Simulation summary

We ran BEEF-vdW on a gold substitutional on palladium (Au$_\text{Pd}$) in Ga$_{2}$Pd$_{2}$MgCa (P$\bar{3}$m1) (on 1 of 12 sublattice sites) and found that its density of states within about 0.4 eV of the Fermi level is 0.422 states/eV per atom. When a neutral selenium interstitial (Se$_\text{i}$) in Re$_{2}$Mo$_{2}$S$_{7}$Se (Pm) (24 atoms/cell) is calculated with rVV10 (remark: doubtful: the cells may differ in a second way, such as a distortion that only some of them made, so their differences needn't come from the stated change), the density of states within about 0.4 eV of the Fermi level is 0.385 states/eV per atom. When Nb$_{4}$N$_{5}$ (I4/m) is calculated with WC, the density of states within about 0.4 eV of the Fermi level is 0.248 states/eV per atom. When P substituting for O (site 3 of 8) in NbTi3O8 (Cm) (1 in 24) is calculated with r²SCAN, the density of states within about 0.4 eV of the Fermi level is 0.402 states/eV per atom. When a neutral gallium antisite on the silver site (Ga$_\text{Ag}$) in Ga$_{2}$InAg (P4/mmm) (32 atoms/cell) is calculated with DFT-LDA, the density of states within about 0.4 eV of the Fermi level is 0.369 states/eV per atom. We ran r2SCAN+SOC on Zr3Ti2Ir3 (P63/mcm) and found that its density of states within about 0.4 eV of the Fermi level is 0.914 states/eV per atom. When Al$_{6}$Cu$_{5}$Ni (Cmmm) is calculated with v2-sregTM, the density of states within about 0.4 eV of the Fermi level is 0.222 states/eV per atom. When Au4InPbSb2 (Fmmm) is calculated with BEEF-vdW, the density of states within about 0.4 eV of the Fermi level is 0.438 states/eV per atom.